DFT results

Fe4Ni2GeSi (P-4m2); r2SCAN; states at the Fermi level per eV per atom of its element (Fe 3d): 0.38; states at the Fermi level per eV per atom of its element (Ni 3d): 0.55; states at the Fermi level per eV per atom of its element (Ge 4s): 0.036; states at the Fermi level per eV per atom of its element (Ge 4p): 0.23; states at the Fermi level per eV per atom of its element (Si 3p): 0.23
ZnInGa2 (P2_1/m); r2SCAN; states at the Fermi level per eV per atom of its element (Zn 3d): 0.011; states at the Fermi level per eV per atom of its element (In 5s): 0.12; states at the Fermi level per eV per atom of its element (In 5p): 0.28; states at the Fermi level per eV per atom of its element (Ga 4s): 0.094; states at the Fermi level per eV per atom of its element (Ga 4p): 0.27
Ba2MgAg3Bi4 (P-4m2); r²SCAN+rVV10; states at the Fermi level per eV per atom of its element (Ba 5d): 0.089; states at the Fermi level per eV per atom of its element (Ag 4d): 0.024; states at the Fermi level per eV per atom of its element (Bi 6s): 0.017; states at the Fermi level per eV per atom of its element (Bi 6p): 0.18
NiRhZn3 (Cmcm); r2SCAN; states at the Fermi level per eV per atom of its element (Ni 3d): 0.43; states at the Fermi level per eV per atom of its element (Rh 4d): 0.42; states at the Fermi level per eV per atom of its element (Zn 3d): 0.008
ZrTa14Nb (Cmmm); r2SCAN; states at the Fermi level per eV per atom of its element (Zr 4d): 1.25; states at the Fermi level per eV per atom of its element (Ta 5d): 1.14; states at the Fermi level per eV per atom of its element (Nb 4d): 1.04
Zr2PdZn3 (Fmmm); r2SCAN; states at the Fermi level per eV per atom of its element (Zr 4d): 0.97; states at the Fermi level per eV per atom of its element (Pd 4d): 0.20; states at the Fermi level per eV per atom of its element (Zn 3d): 0.013
Ag2RhF6 (P4_2/mnm); r2SCAN; states at the Fermi level per eV per atom of its element (Ag 4d): 0.85; states at the Fermi level per eV per atom of its element (Rh 4d): 2.49; states at the Fermi level per eV per atom of its element (F 2p): 0.27
CoIrGe4 (P4/mmm); r2SCAN; states at the Fermi level per eV per atom of its element (Co 3d): 0.67; states at the Fermi level per eV per atom of its element (Ir 5d): 0.31; states at the Fermi level per eV per atom of its element (Ge 4s): 0.058; states at the Fermi level per eV per atom of its element (Ge 4p): 0.26
Zn17Ga2 (R-3m); r2SCAN; states at the Fermi level per eV per atom of its element (Zn 3d): 0.006; states at the Fermi level per eV per atom of its element (Ga 4s): 0.081; states at the Fermi level per eV per atom of its element (Ga 4p): 0.25
Pd8Ga2Al (Immm); r2SCAN; states at the Fermi level per eV per atom of its element (Pd 4d): 0.23; states at the Fermi level per eV per atom of its element (Ga 4s): 0.079; states at the Fermi level per eV per atom of its element (Ga 4p): 0.31; states at the Fermi level per eV per atom of its element (Al 3p): 0.21
CoZn (Pmma); r2SCAN; states at the Fermi level per eV per atom of its element (Co 3d): 1.12; states at the Fermi level per eV per atom of its element (Zn 3d): 0.013
CaIn5Bi2 (Pbam); r²SCAN+rVV10; states at the Fermi level per eV per atom of its element (Ca 3d): 0.26; states at the Fermi level per eV per atom of its element (In 5s): 0.091; states at the Fermi level per eV per atom of its element (In 5p): 0.22; states at the Fermi level per eV per atom of its element (Bi 6s): 0.036; states at the Fermi level per eV per atom of its element (Bi 6p): 0.36
Ca2PdPt4Ge3 (P-4m2); r2SCAN; states at the Fermi level per eV per atom of its element (Ca 3d): 0.22; states at the Fermi level per eV per atom of its element (Pd 4d): 0.37; states at the Fermi level per eV per atom of its element (Pt 5d): 0.35; states at the Fermi level per eV per atom of its element (Ge 4s): 0.043; states at the Fermi level per eV per atom of its element (Ge 4p): 0.47
Ca2Mg3Pd4 (Cmce); r2SCAN; states at the Fermi level per eV per atom of its element (Ca 3d): 0.30; states at the Fermi level per eV per atom of its element (Pd 4d): 0.10
Ca4Al5Si6 (Cmc21); r2SCAN; states at the Fermi level per eV per atom of its element (Ca 3d): 0.17; states at the Fermi level per eV per atom of its element (Al 3p): 0.13; states at the Fermi level per eV per atom of its element (Si 3p): 0.12
VRh2Zn (Fm-3m); r2SCAN; states at the Fermi level per eV per atom of its element (V 3d): 1.12; states at the Fermi level per eV per atom of its element (Rh 4d): 0.53; states at the Fermi level per eV per atom of its element (Zn 3d): 0.007
Ti12CoAl3 (P4/mmm); r2SCAN; states at the Fermi level per eV per atom of its element (Ti 3d): 1.11; states at the Fermi level per eV per atom of its element (Co 3d): 0.63; states at the Fermi level per eV per atom of its element (Al 3p): 0.16
Y2RuAu (P4/mmm); r2SCAN; states at the Fermi level per eV per atom of its element (Y 4d): 0.49; states at the Fermi level per eV per atom of its element (Ru 4d): 0.46; states at the Fermi level per eV per atom of its element (Au 5d): 0.075
FePt2 (P-62m); r2SCAN; states at the Fermi level per eV per atom of its element (Fe 3d): 0.65; states at the Fermi level per eV per atom of its element (Pt 5d): 0.35
VPd5Pt5 (P1); r2SCAN; states at the Fermi level per eV per atom of its element (V 3d): 1.25; states at the Fermi level per eV per atom of its element (Pd 4d): 0.80; states at the Fermi level per eV per atom of its element (Pt 5d): 1.02
MoNiSi (Pnma); r2SCAN; states at the Fermi level per eV per atom of its element (Mo 4d): 0.98; states at the Fermi level per eV per atom of its element (Ni 3d): 0.50; states at the Fermi level per eV per atom of its element (Si 3p): 0.098
Sn4Se3S2 (C2/m); r²SCAN+rVV10; states at the Fermi level per eV per atom of its element (Sn 5s): 0.23; states at the Fermi level per eV per atom of its element (Sn 5p): 0.10; states at the Fermi level per eV per atom of its element (Se 4p): 0.33; states at the Fermi level per eV per atom of its element (S 3p): 0.31
PdGeTe4 (Cmc2_1); r²SCAN+rVV10; states at the Fermi level per eV per atom of its element (Pd 4d): 0.27; states at the Fermi level per eV per atom of its element (Ge 4s): 0.13; states at the Fermi level per eV per atom of its element (Ge 4p): 0.078; states at the Fermi level per eV per atom of its element (Te 5s): 0.018; states at the Fermi level per eV per atom of its element (Te 5p): 0.33
ZnZr2Se4 (Fd-3m); r2SCAN; states at the Fermi level per eV per atom of its element (Zn 3d): 0.003; states at the Fermi level per eV per atom of its element (Zr 4d): 1.76; states at the Fermi level per eV per atom of its element (Se 4p): 0.11